Calculated properties

| formula | symmetry | system | functional | remark | result |
|---|---|---|---|---|---|
| the reaction O3* → O2* + O* on Ir(111) precovered with 7.8 CO per nm² | - | 1.03 nm² cell | r2SCAN+rVV10//rev-vdW-DF2 | not checked against measurements; the layer rearranges into a higher form than its reference, and a lower one may exist; an adsorbed state may be short-lived; it may split as it lands | energy change of the surface reaction, each species adsorbed on its own -2.13 eV |
| an O vacancy with added S near the interface of amorphous SiO2 on amorphous InGaZnO4 | - | 0.7 Å into the amorphous InGaZnO4 from interface 2 | r²SCAN | one site in one model; a metastable level in HSE06; the glass itself may hold the carrier; the same calculation in HSE06 missed its lab check | (+1/0) charge transition level above the a-InGaZnO4 VBM 0.34 eV |
| free-standing (101) slab of tetragonal (P42/nmc) Hf0.5Zr0.5O2 with 6 cation layers | - | indexed on a 3.6 × 3.6 × 5.2 Å cell, Hf and Zr in alternate planes, with 2 H2O taken up on each face, doped with 1 Sr for Hf and 1 O vacancy per 45 Å² cell, dopants in the outermost cation layer at the face with the higher vacuum level before doping | r2SCAN+rVV10 | not checked against measurements | solution energy E_sol referenced to NaCl-type SrO and monoclinic HfO2 -1.519 eV per Sr |
| β-Si3N4(0001) with 6.0 OH/nm² and 6.0 NH/nm² | - | band of the antisymmetric Si-N stretch of NH bonded to two Si (mixed with the Si-O stretch of OH bonded to Si; one mode per cell) at the reacting site before the step O-H* + HfCl4 → O-HfCl3* + HCl, 1.5 nm² supercell | GGA-PBEsol | not checked against measurements; rough, from few k-points | per-cell infrared absorption intensity summed over x and y in the surface plane 410 km/mol |
| aqueous oxidation of the Si-H bond of SiH3-H by peracetic acid with HF | - | microsolvated by 3 additional waters, 1 M etchant with its components preassociated, oxidation in a single step | B3LYP-D4/C-PCM | this method missed its lab check | rise in G at 25 °C evaluated between the same two points as the ωB97M-V barrier 120.5 kJ mol⁻¹ |
| IGZO (InGaZnO4) | P2/m, No. 10 | Li–N defect pair (Li_Zn–N_O), cations ordered, O site, first shell of 2 Ga + 2 Zn with mean distance 2.03 Å, m_tot = 2 μB at q = +2 and 1 μB at q = +1, metastable (not lowest-energy) state at q = +1 | HISS + one-dimensional multiphonon theory with HSE06 coupling | one charge is never the lowest (negative U); one vibration describes it poorly; near or past the s-wave limit, so it only shows fast capture; depends on where the coupling is taken; such values missed their lab check badly, and real capture can be far faster | direct nonradiative multiphonon electron capture cross section at T = 300 K, initial charge state +2 2.4e-13 cm² |
| vitreous Zr2Al2O7 | - | reaction Al-O + H2 → Al-H + H-O of one molecule with one Al-O bond, at one typical 1.83 Å bond of the attacked AlO5 unit, leaving O shared by 2 Al and 1 Zr, its other bonds at 105° and 152° to this one | r2SCAN+rVV10 | a learned potential made the glass | ΔE_ZPE (free gas + empty glass → pre-reactive complex) 0.16 eV |
| free-standing SnO2 in the rutile structure (P42/mnm, (110) slab, thickness = 6 cation layers) | - | 2×1 lateral cell (43 Å²), no adsorbates, 2 substitutional Ga at Sn sites and 1 V_O, dopants in the subsurface cation layer | one-shot HSE06 on r2SCAN+rVV10 orbitals and geometries | not checked against measurements | solution energy (taking up β-Ga2O3 and giving off rutile SnO2) 0.891 eV per Ga |
| zinc-blende ZnS | F-43m | vacancy of Zn, net spin 1 μB at charge -1 and 0 μB at charge -2 | r²SCAN | one charge is never the lowest (negative U); less sure for a partly filled level; such energies were too low in their lab check | vertical emission energy for radiative electron capture at charge state -1 1.95 eV; vertical excitation energy from the defect level to the CBM, initial charge state -2 2.24 eV; vertical photoluminescence energy for hole capture at charge -2 0.47 eV; vertical hole photoionization energy of the defect in charge state -1 0.76 eV |
| organosilica glass (SiCOH) with equimolar CH3 and Si (model composition Si22C22O33H66) | - | reaction Si-CH3 + H2S → Si-SH + CH4 of one molecule with one Si-CH3 bond, attack at the Si of one SiO2C2 unit, 1.85 Å bond picked for low final-state energy, leaving C attached to 3 H and 1 Si at 111°, 111° and 112° to this bond | PBE0-D3(BJ) on r2SCAN+rVV10 geometries | not checked against measurements; the glass is a bond-switching model | E(pre-reaction complex) − E(empty glass) − E(free molecule) -0.25 eV |
| Q³ α-cristobalite SiO2(101) surface (4.9 SiOH nm⁻²) | - | band of the antisymmetric C-H stretch of CH2 bonded to C and N (one mode per cell) at the reacting site after the step O-H* + Hf(NEt2)4 → O-Hf(NEt2)3* + HNEt2, 1.6 nm² supercell | r2SCAN+rVV10 | the product may have lower forms | average interatomic distance in the bonds that stretch 1.096 Å; Cartesian harmonic force constant k coupling the two atoms along their bond 28.9 eV/Å² |
| elementary step CH3CH2I* ⟶ C2H5* + I* on a Ru(0001) surface precovered with hexafluoroacetylacetonate at 1.3 nm⁻² | - | 1.59 nm² cell, hfac: hexafluoroacetylacetonate | harmonic transition-state theory on RPBE//rev-vdW-DF2 | any barrier to entering the layer is left out; further bonds break past the saddle | log10 of the reactive sticking coefficient at 300 °C, neglecting site blocking by the layer -0.6 |
| Si(001) 2x1 (rest of the surface covered with H) | - | reaction I* + H* → HI(g) (recombinative desorption) at neighbouring atoms of two dimers in one row (Si-I and Ge-H), 2.36 nm² surface cell | rev-vdW-DF2//r2SCAN+rVV10 | r2SCAN+rVV10 missed its lab check on barriers; no saddle was found | activation energy Ea 2.90 eV |
| clean Pt(111) | - | Cl atom (bonded to Si, and to Pt of the surface) of intact adsorbed SiMe3Cl, surface concentration Γ = 0.94 nm⁻² | RPBE ΔSCF on r2SCAN+rVV10 geometries | its lab check passed, but had no case like this; at best metastable, as a reacted form is lower | Cl 2p3/2 core-level binding energy relative to EF (calibrated against one experimental peak) 198.94 eV |
| wurtzite aluminum nitride | P6_3mc, No. 186 | C–O defect pair (C_N–O_N), charge +1, spin 1/2, about C1 symmetry, nucleus: C with 4 Al at 1.91 to 2.04 Å, part of the defect and with the most spin | HSE | - | ¹³C hyperfine A-tensor eigenvalue closest to zero -35.0 MHz; intermediate-magnitude principal value of the ¹³C hyperfine tensor -35.5 MHz; largest-magnitude principal component of the carbon-13 HFC tensor 130 MHz; core polarisation term of the ¹³C isotropic HFCC -61.4 MHz |
| the reaction SiH3CH3* → SiH2CH3* + H* on Si-terminated CoSi2(111) precovered with 3.4 acac per nm² | - | 1.49 nm² cell, acac: acetylacetonate | r2SCAN+rVV10//rev-vdW-DF2 | the same calculation in rev-vdW-DF2 missed its lab check on clean surfaces' barriers; the layer has a lower arrangement that the search missed | transition-state energy referenced to the vapour-phase reactant 0.40 eV |